First-principles data

Compound & Space group & Case & Functional & CBM depth below vacuum [eV] \\
\hline
ordered PbSe$_{0.4}$Te$_{0.6}$ & I4/mmm & (100) slab, 8.9 Å thick film & r2SCAN & 3.78 \\
Ba$_2$SrCl$_6$ & Immm & (100) slab, 10.1 Å thick film & HISS & 1.11 \\